Simulation summary

Formula, Space group, Theory, "Theoretical smallest direct band-gap energy E_g,dir [eV]", Calculated density [g/cm³]
As₅CuIn₂Si₂, "P1, triclinic", HSE06, 1.05, 5.12